Computed values

Calculations on the aqueous cleavage of the B-N bond of B(OH)2-NHB(NH2)2 (a cluster model of boron nitride) by HF (explicit solvation by 3 further H2O, 1 mol dm⁻³ etchant, by an associative mechanism) with ωB97M-V/SMD//B3LYP-D4 (remark: this method missed its lab check; the change with temperature is unreliable) yield a Gibbs free energy barrier at 80 °C (largest rise from the reactants or any preceding minimum) of 69.7 kJ/mol and a log10 of the reaction rate per bond in 1/s from the Eyring equation at 80 °C with 1 M etchant of 2.6.
With PBEsol ΔSCF on r²SCAN+rVV10 geometries, we obtain for an Al atom (in C2H6Al; bonded to 2 C, and to 2 O of the surface) of reacted AlMe3 (split into C2H6Al (on O) and CH3 (on Ga)) on a-InGaZnO4 (6.9 OH/nm²) (0.86 nm⁻² coverage) (remark: its lab check passed, but had no case like this; one small patch, and a learned potential made the glass; the surface is metastable, as it has a lower form; its calibration, in a metal, may not carry over; other products may be lower) an Al 2p3/2 core-electron binding energy (CEBE) from the adsorbate-free substrate's vacuum level on a scale anchored to one measured line of 77.67 eV.
With r²SCAN+rVV10, we obtain for a 3-atom Ti cluster on bare Ta-terminated θ-TaN(0001) (lowest-energy structure found, unreacted with the surface) (remark: this method missed its lab check; the program warned about an electronic state; the slab's magnetism may be an artefact) a binding energy per atom relative to isolated adatoms (positive = bound) of -0.09 eV, an energy required to detach a single atom from the cluster onto the bare surface as an isolated adatom of 0.28 eV, a formation energy per atom relative to the bulk metal of -0.27 eV and an E_bind per atom, free-atom reference (positive = stable) of 5.14 eV.
With GGA-PBEsol, we obtain for LiNi2Si (Fm-3m) a lattice constant a of 5.477 Å.
With harmonic transition-state theory on optB88-vdW//rev-vdW-DF2, we obtain for the dissociation of adsorbed CH2CHCHCH2O into adsorbed CH2CHCHCH2 and O on Ru(10-11) (remark: the same calculation in rev-vdW-DF2 missed its lab check on barriers) a log10 k_fwd (s⁻¹) at 200 °C of 6.2, a log10 k_fwd (s⁻¹) at 300 °C of 7.6, a log10 k_fwd (s⁻¹) at 400 °C of 8.6 and a log₁₀(k_−1/s⁻¹), reverse step, per site with θ = 1 for each reacting adsorbate, T = 300 °C of -0.2.
With r²SCAN, we obtain for the point defect Cr_{i} in hexagonal MoSi2 (remark: may be far off, from a poor partition) a QTAIM charge of the Cr atom with the defect in the +2 charge state of -0.53 e and a QTAIM charge of the Cr atom with the defect in the +1 charge state of -0.58 e.
Calculations on H2O adsorbed on a full inhibitor layer of benzaldehyde (bound by benzaldehyde → C7H5O* + ½ H2; 2.0 per nm²) on clean W(110) (surface cell area 1.48 nm²) with r²SCAN+rVV10 (remark: includes a rearrangement of the surface) yield a shift in the slab cell's dipole moment caused by adsorption (positive end towards vacuum counted as positive) of 0.13 e Å, an adsorption-induced change in work function, ΔW of -0.16 eV, a zero-point energy correction to the adsorption energy of 0.10 eV and a molar entropy of adsorption (harmonic) at 250 °C and 1 bar of -150 J/(mol K).
With GGA-PBEsol, we obtain for barium and tantalum co-doped tetragonal-phase ZrO2 (P42/nmc), at 3.12% and 6.25% of cation sites, respectively (no applied stress, one SQS realization with cell contents Zr29Ta2BaO64) (remark: not checked against measurements; the tetragonal cell is distorted, and is tetragonal only on average) a shortest lattice parameter of the pseudocubic cell of 5.095 Å, a length of the middle pseudocubic axis of 5.103 Å and a longest pseudocubic lattice parameter of 5.210 Å.